Formula & Space group & Theory & Remark & Formation energy [eV per atom] \\
\hline
ordered Ca3Si0.5Ge0.5O & Fm-3m & MS2 & - & -1.53 \\
monoclinic BiBa2SbO6 & - & DFT-r2SCAN & - & -2.29 \\
IrP2 & P2_1/c & DFT (LDA) & - & -0.81 \\
ZnCaSr4 & P4/mmm & PET-MAD-S 1.6 (machine-learned potential) & - & -0.05 \\
YK2O6I & Fm-3m & DFT-HSE06 & - & -1.73 \\
NiTiGeSi & Pmn2_1 & MS1 & doubtful: it includes the strain energy of another functional's geometry & -0.38 \\
InAl2YN4 & P2/m & DFT-HSE06 & - & -0.92 \\
Cd3BeSeTe3 & Cm & r2SCAN+rVV10 & doubtful: it includes the strain energy of another functional's geometry & -0.50 \\